HISS predicts that an N vacancy with added O near the interface of Al2O3 on GaN(0001) (1.5 Å into the GaN from interface 1, the Ga face, (0001), of GaN against Al2O3) (remark: one site in one model; the defect moves or rebonds away from this site; includes a wider rearrangement of the stack; not checked against measurements) has a passivation reaction energy (negative if exothermic) exchanging atoms with O2 molecules (Fermi level at mid-gap of GaN) of -4.34 eV and a passivation reaction energy (negative if exothermic) from H2O, releasing H2 (Fermi level at mid-gap of GaN) of -1.58 eV.
hybrid DFT (HSE06) gives a regular C-C bond with added O near the interface of SiO2 on the polar faces of 4H-SiC (model 4) (d = 1.1 Å into 4H-SiC, interface 1: SiO2/Si-face 4H-SiC(0001)) (remark: one site in one model; the defect moves or rebonds away from this site; not checked against measurements) a passivation reaction energy (negative if exothermic) exchanging atoms with O2 molecules (Fermi level at mid-gap of 4H-SiC) of -1.48 eV and a passivation reaction energy (negative if exothermic) from H2O, releasing H2 (Fermi level at mid-gap of 4H-SiC) of 1.14 eV.